Task: estimate the TM result for Y₃PdAg₂ in No. 12.
Answer: volume 22.6 Å³/atom

Task: estimate the BEEF-vdW result for ordered Ta₀.₅Nb₀.₅Mo₄ in No. 65 (+2% biaxial strain parallel to (001)).
Answer: volume 16.7 Å³/atom